| formula | system | theory | remark | infrared intensity (per cell, field normal to the surface) [km/mol] |
|---|---|---|---|---|
| Si(100)-(2×1):H with one H bonded to each Si of every dimer | band of the antisymmetric deformation of CH3 bonded to C (mixed with the scissor of CH2 bonded to C and N; antisymmetric deformation of CH3 bonded to N; 7 modes per cell) at the reacting site after the step Si-H* + Hf(NEtMe)4 → Si-Hf(NEtMe)3* + HNEtMe, 1.2 nm² supercell | r²SCAN+rVV10 | not checked against measurements; this method's intensities are noisy on Si and Ge, and weak ones by twofold or more; the product may have lower forms | 1.2 |
| a-SiO₂ with 4.1 surface OH sites per nm² | band of the bend of OH bonded to Si (the lower in wavenumber of 2 such; one mode per cell) at the reacting site before the step O-H* + O-Hf(C5H5)(NMe2)2* → (O)2Hf(C5H5)(NMe2)* + HNMe2 (earlier: HfCp(NMe2)3 binds at O-H and loses NMe2 as HNMe2), 1.5 nm² supercell | PBEsol | not checked against measurements; one small patch, and a learned potential made the glass | 12 |